## amorphous InGaZnO4, In atom (neighbours O at 2.07, 2.11, 2.12, 2.15 and 2.24 Å; nearest metal Zn at 3.02 Å; 4.77 Å from the defect) at an O vacancy (charge +1; the missing O was bonded to 1 In and 3 Ga; nearest metals Ga at 2.0 Å, Ga at 2.3 Å, Ga at 2.4 Å, In at 2.5 Å and Ga at 3.7 Å)
LAK on r²SCAN geometries results
remark: a learned potential made the glass; it may ionize in a larger cell; this form is never the stable one in HSE06
net s spin on the atom (in its PAW sphere): 0.009 electrons
net p spin on the atom (in its PAW sphere): 0.002 electrons
net d spin on the atom (in its PAW sphere): 0.000 electrons